Simulation summary

Crystal  Space group  System  Functional  Remark  Result
AlN (aluminum nitride)  -  Ge_Al-O_N associate, charge +1, spin 1/2, about Cs symmetry, nucleus: N with 1 Ge at 1.89 Å and 3 Al at 1.90 to 1.93 Å, 1.89 Å from the atom with the most spin, mean of 2 alike  DFT-HSE06  this charge is never the stable one  isotropic hyperfine parameter A_iso of ¹⁴N 24.4 MHz; nitrogen-14 anisotropic hyperfine parameter (A∥ − a)/2 4.40 MHz; ¹⁴N quadrupole coupling constant e²qQ/h 1.90 MHz; quadrupole asymmetry parameter 0.08; spin density integrated over the atom's Voronoi cell 0.086 electrons; local s-channel spin population (PAW-sphere projection) 0.009 electrons
GaN (gallium(III) nitride)  -  Ca_Ga-Sn_Ga associate, charge +1, spin 1/2, about C1 symmetry, nucleus: N with 3 Ga at 1.95 to 1.99 Å and 1 Ca at 2.24 Å, with the most spin  DD-PBE0 on HSE06 geometries  -  isotropic hyperfine parameter A_iso of ¹⁴N 25.7 MHz; nitrogen-14 anisotropic hyperfine parameter (A∥ − a)/2 34.0 MHz; ¹⁴N quadrupole coupling constant e²qQ/h 3.48 MHz; spin density integrated over the atom's Voronoi cell 0.714 electrons
h-BN  P63/mmc  Be on B's site next to a vacancy of N, at the measured lattice, charge -1, spin 1/2, about C2v symmetry, nucleus: N with 3 B at 1.43 to 1.47 Å, 1.47 Å from the atom with the most spin, mean of 2 alike  r2SCAN on HSE06 geometries  in a test radical the isotropic part was over 25% off the all-electron value  isotropic hyperfine parameter A_iso of ¹⁴N -2.13 MHz; nitrogen-14 anisotropic hyperfine parameter (A∥ − a)/2 0.11 MHz